Simulation summary

ωB97M-V//ωB97X-D3(BJ) gives gaseous MoCl3(OEt) (name: trichloro(ethoxo)molybdenum) (remark: the singlet is spin-contaminated, so the true gap is probably about twice this) an electronic energy of the singlet state with respect to the triplet state of 0.32 eV.
PBEsol (partly with r²SCAN force constants) + T-matrix and Boltzmann transport gives bismuth substituting for phosphorus in indium phosphide InP (defect conc. 1E20/cm³, charge 0) (remark: the same calculation in r2SCAN missed its lab check) a k_L (T = 300 K, boundary scattering length 20 nm) of 3.49 W/(m·K), a k_L (T = 300 K, boundary scattering length 100 nm) of 7.02 W/(m·K) and a k_L (T = 300 K, boundary scattering length 1000 nm) of 12.0 W/(m·K).
HSE06 hybrid DFT predicts that Cd on Al's site in wurtzite AlN (P63mc) (net spin 1 μB at charge 0 and 0 μB at charge -1) has a mass-weighted atomic displacement between the relaxed 0 and -1 charge states of 1.42 amu^½ Å and a max. atomic displacement, 0/-1 of 0.11 Å.
DFT (PBEsol) gives the step along [011] on the Al-terminated (100) surface of cubic intermetallic RuAl (Pm-3m) (unreconstructed, one layer high, from the vicinal (5 -1 1) surface with terraces 10.5 Å wide, third lowest-energy edge termination in PBEsol at midway chemical potentials, whose least coordinated atom is Al with 7 neighbours, with 1 fewer Al atom per period than the crystal and its terraces would have) a relaxation-induced lowering of the step energy E_step per repeat unit along the edge of -317 meV, a total coordination deficit per step period relative to the terraces (r_cut = 3.09 Å) of 4, a translational period parallel to the ledge of 4.21 Å and a ledge height of 2.98 Å.
B2GP-PLYP-D3(BJ)//ωB97X-D3(BJ) gives the gas-phase dissociative electron attachment e⁻ + MoCl2(OMe) → MoCl(OMe) + Cl⁻ (remark: not checked against measurements) a thermodynamic threshold energy at 0 K of 0.75 eV.
scalar-relativistic MP2 predicts that an isolated pair of neutral Mn and Mo atoms (lowest electronic state found, relative to the separate atoms) (remark: not checked against measurements) has a V(r = 2.2 Å) of 0.334 eV.
ωB97X-D3(BJ) gives gaseous CI3 (name: triiodomethyl radical) a center-to-ligand C-I separation of 2.037 Å and an angle I-C-I of 120 degrees.
r²SCAN+rVV10 gives Pt_2 on clean Si(100)-p(2×2) with buckled dimers (lowest-energy configuration found, surface reaction allowed) (remark: this method missed its lab check; an atom lies within the surface; it reacts with the surface, and a lower structure may well be missing) a per-atom dissociation energy of the supported cluster into isolated adatoms of 0.27 eV.